DFT results

| formula | system | theory | remark | E_ads − E_ads(clean surface), positive if weaker [eV] |
|---|---|---|---|---|
| Ru(cyclo[CH2CHCHCHCHCH]) adsorbed on Ru(0001) precovered with 3.9 CO per nm² | 1.02 nm² cell | RPBE//rev-vdW-DF2 | the same calculation in rev-vdW-DF2 missed its lab check on clean surfaces; it binds differently on the clean surface | -0.08 |